r2SCAN meta-GGA run on Sn3MgAg2Se2S6(0001) surface (space group R-3m) finished: E_surf = 0.42 J/m²
r2SCAN meta-GGA run on HfGdKO4 (space group P-42_1m) finished: bulk modulus = 97 GPa
r2SCAN meta-GGA run on Hg5K16Te8 (space group P4/mmm) finished: formation enthalpy = -0.99 eV atom⁻¹
r2SCANh run on Ga6In7Cu14TlO28 (space group P-3) finished: formation enthalpy = -1.34 eV atom⁻¹
r2SCAN meta-GGA run on Al3BaLiN4 (space group P4_2/m) finished: electronic contribution to the dielectric constant from r2SCAN = 4.98
r2SCAN+rVV10 run on In4W6Ti4Cs (space group P4/mmm) finished: crystallographic density D_x = 9.48 g cm⁻³, formation energy with respect to competing phases = 135 meV atom⁻¹, cohesive energy E_c = 5.47 eV atom⁻¹, DOS(E_F) = 0.56 per eV per atom
r2SCAN meta-GGA run on Ta3Hf2Sr3NaN10 (space group C2) finished: crystallographic density D_x = 8.36 g cm⁻³, formation energy with respect to competing phases = 43 meV atom⁻¹, cohesive energy E_c = 6.18 eV atom⁻¹
r2SCAN+rVV10 run on Cr4Sr3P4 (space group I4/mmm) finished: volume = 21.7 Å^3/atom